Relaxed structures from a DFT study of S on O's site next to S on O's site in Ga2O3 (C2/m); on the O site with 3 Ga at a mean 1.91 Å and the O site with 3 Ga at a mean 1.91 Å

They can include metastable forms, forms that only their symmetry keeps from distorting, and reference structures, such as a clean host or a free molecule. Many lattices were held, and may come from another functional. Learned potentials proposed many of the starting structures, and made any amorphous part.

A supercell with the defect (68 Ga, 100 O and 2 S atoms, charge +1, net moment 1 μB), relaxed in HSE06:
170
Lattice="-3.3507 -4.5598 -11.2842 -1.3888 -12.1593 5.641 -10.8679 6.0797 -5.6454" pbc="T T T"
Ga -13.536 -1.512 -15.263
Ga -13.515 1.546 -15.265
O -13.053 -4.564 -13.497
O -13.101 -1.509 -13.488
O -13.056 1.534 -13.497
Ga -10.177 -3.048 -12.95
Ga -10.177 -0.019 -12.945
O -9.192 -4.573 -12.694
O -9.189 -1.535 -12.654
Ga -13.411 -6.077 -12.331
Ga -13.371 -3.047 -12.338
Ga -13.372 0.026 -12.329
O -11.505 -6.08 -11.658
O -5.37 -4.531 -11.709
O -11.524 -3.025 -11.659
O -11.515 -0.01 -11.649
O -7.441 -6.049 -11.105
O -13.571 -7.59 -10.926
O -13.563 -4.574 -10.916
O -7.437 -3.04 -10.931
O -13.582 -1.52 -10.917
Ga -5.487 -5.937 -10.375
Ga -11.684 -10.652 -10.227
Ga -11.714 -7.625 -10.246
Ga -11.716 -4.553 -10.237
Ga -5.543 -2.972 -10.25
Ga -11.675 -1.522 -10.245
Ga -11.684 1.523 -10.245
O -9.801 -7.668 -10.01
Ga -8.923 -6.084 -10.024
O -9.81 -4.509 -9.991
O -3.633 -6.06 -9.919
O -9.766 -1.523 -9.906
O -9.783 1.513 -9.902
Ga -8.766 -9.148 -9.615
Ga -8.762 -3.036 -9.614
Ga -8.784 0 -9.626
O -12.042 -12.167 -9.067
O -12.03 -9.134 -9.078
O -11.985 -6.09 -9.088
O -5.824 -4.483 -9.118
O -12.034 -3.036 -9.079
O -5.901 -1.483 -9.08
O -12.031 -0.005 -9.096
O -12.011 3.044 -9.096
S -6.232 -7.559 -8.915
S -7.987 -6.12 -8.015
O -8.318 -12.197 -7.85
O -8.327 0.03 -7.853
O -8.395 -9.196 -7.813
O -8.328 -3.002 -7.83
Ga -5.434 -13.679 -7.305
Ga -5.456 -10.643 -7.317
Ga -11.571 -9.146 -7.31
Ga -11.551 -6.087 -7.312
Ga -5.453 -4.532 -7.315
Ga -11.561 -3.042 -7.311
Ga -5.437 -1.504 -7.309
Ga -11.547 -0.012 -7.341
Ga -11.556 3.039 -7.331
O -4.453 -12.156 -7.024
O -10.59 -10.663 -6.995
O -10.586 -7.619 -7.011
O -10.548 -4.565 -7.037
O -4.448 -3.021 -7.023
O -10.571 -1.525 -7.018
O -10.59 1.515 -7.007
O -10.581 4.558 -7.014
O -4.408 -9.17 -6.94
Ga -5.295 -7.595 -6.907
O -4.417 -6.012 -6.92
Ga -8.671 -13.702 -6.69
Ga -8.675 -10.707 -6.681
Ga -2.535 -3.027 -6.704
Ga -8.66 -1.469 -6.698
Ga -8.675 1.532 -6.677
Ga -8.731 -7.743 -6.555
Ga -8.691 -4.418 -6.536
O -6.774 -13.674 -6.01
O -6.781 -10.639 -5.999
O -12.902 -9.122 -6.014
O -12.888 -6.076 -6.024
O -6.757 -4.507 -5.956
O -6.778 -1.499 -6.013
O -6.783 1.525 -5.997
O -6.777 -7.63 -5.825
O -8.833 -12.164 -5.279
O -8.836 -6.067 -5.26
O -2.688 -4.546 -5.28
O -2.686 -1.513 -5.315
O -8.845 0.015 -5.285
O -8.848 3.036 -5.268
O -8.849 -9.149 -5.221
O -8.839 -2.999 -5.241
Ga -6.936 -12.137 -4.599
Ga -13.063 -7.604 -4.622
Ga -6.909 -3.027 -4.585
Ga -6.942 0.014 -4.608
Ga -6.956 3.038 -4.579
Ga -6.951 -9.121 -4.501
Ga -6.966 -6.084 -4.503
O -5.017 -15.175 -4.294
O -5.029 -12.145 -4.276
O -11.155 -7.598 -4.277
O -11.146 -4.554 -4.284
O -5.014 -3.038 -4.275
O -11.165 -1.515 -4.273
O -5.032 0.003 -4.286
O -11.187 1.525 -4.254
O -5.026 -9.106 -4.236
O -5.037 -6.1 -4.24
Ga -4.041 -13.661 -3.985
Ga -4.041 -10.631 -3.981
Ga -10.18 -6.079 -3.961
Ga -4.042 -4.57 -4.008
Ga -4.03 -1.513 -4.039
Ga -10.175 0.003 -3.98
Ga -10.206 -9.127 -3.94
Ga -4.012 -7.601 -3.937
Ga -10.189 -3.028 -3.95
O -7.299 -1.511 -3.468
O -7.288 -10.644 -3.412
O -7.34 -7.601 -3.357
O -7.291 -4.541 -3.412
O -7.299 1.517 -3.434
O -3.528 -1.518 -2.289
O -3.566 -13.671 -2.222
O -3.568 -10.636 -2.212
O -9.729 -9.114 -2.182
O -3.568 -7.609 -2.178
O -9.725 -6.084 -2.195
O -3.577 -4.578 -2.234
O -9.705 -3.035 -2.195
O -3.579 1.525 -2.234
Ga -6.856 -1.519 -1.709
Ga -6.824 -10.642 -1.639
Ga -6.838 -7.607 -1.608
Ga -6.826 -4.549 -1.638
O -5.826 -12.154 -1.374
O -5.836 -9.123 -1.361
O -5.853 -6.082 -1.371
O -11.953 -4.553 -1.39
O -5.831 -3.02 -1.407
Ga -3.912 -12.157 -1.068
Ga -3.958 -6.092 -1.062
Ga -3.902 -3.035 -1.144
Ga -3.917 0.001 -1.145
Ga -3.926 -9.134 -1.037
Ga -10.062 -7.595 -1.028
Ga -10.052 -4.563 -1.046
O -2.023 -9.135 -0.361
O -2.029 -6.121 -0.405
O -8.18 -4.574 -0.366
O -2.032 -3.053 -0.385
O -8.181 -7.607 -0.332
O -4.11 -4.612 0.31
O -4.084 -10.644 0.351
O -4.09 -7.621 0.367
O -10.222 -6.078 0.364
Ga -2.177 -4.701 0.89
Ga -2.192 -10.652 1.031
Ga -2.208 -7.651 1.052
O -6.431 -9.125 1.369
O -6.42 -6.099 1.377
Ga -5.433 -10.637 1.634
Ga -5.431 -7.616 1.663
O -2.528 -12.165 2.178
O -2.54 -9.149 2.207
O -2.54 -6.117 2.185
Ga -2.051 -12.152 3.935
